Simulation summary

| compound | system | theory | remark | result |
|---|---|---|---|---|
| bare zinc-blende ZnS(110) | Cl atom (in Cl3Si; bonded to Si; one of 2 alike) of reacted SiCl4 (split into Cl3Si (on S and Zn) and Cl (on Zn)), surface coverage 0.82 nm⁻² | r2SCAN ΔSCF on r2SCAN+rVV10 geometries | its lab check passed, but had no case like this; other products may be lower | core-level Cl 2p3/2 binding energy (from the vacuum level of the adsorbate-free surface, calibrated to one measured line) 205.09 eV |
| CH3N(CH2)CH3* → CH3N(CH)CH3* + H* on the Al-terminated D0₂₃ ZrAl3(110) surface | - | RPBE//rev-vdW-DF2 | not checked against measurements | reaction energy (each species adsorbed separately) 0.97 eV |
| Cl2/GaN(0001) with NH2 and NH3 on the top-layer Ga atoms in a 3:1 ratio | non-dissociative adsorption, θ = 0.95 nm⁻² | r2SCAN+rVV10 | the slab has an unscreened polarization field | deformation energy of the surface 0.37 eV; deformation energy of the adsorbate 0.32 eV; interaction energy of the deformed adsorbate and surface -1.30 eV; nonlocal dispersion term of the adsorption energy -0.16 eV; zero-point energy change on adsorption 0.02 eV; highest harmonic wavenumber of the adsorbate 335 cm-1 |
| interstitial O near the interface of Al2O3 on cation-terminated In0.5Ga0.5As(001) | 0.7 Å into the In0.5Ga0.5As from interface 2, the lower cation-terminated (001) face of In0.5Ga0.5As against Al2O3, bonded to 1 As + 1 In at charge +2, bonded to 1 Al + 1 Ga + 1 In at charge -2 | HSE | one site in one model; the defect moves or rebonds away from this site; a charge may be bound only by the small cell; its depth differs with its charge | net spin moment (charge state -2) 0.00 μB; length of the O atom's shortest bond, to Al (charge state -2) 1.763 Å; intrinsic atomic orbital (IAO) charge of the O atom (charge state -2) -0.84 e |